Within PBE, the (001) facet of Fe₂TeO₆ (P4₂/mnm) (9.0 Å thick layer) (remark: not the ground state) is found to have an ionization potential of 5.57 eV.
The (110) facet of NbN (I4₁md) (17.5 Å thick layer) was studied in r²SCAN+D3(BJ)-ATM, where its ionization potential equals 2.85 eV.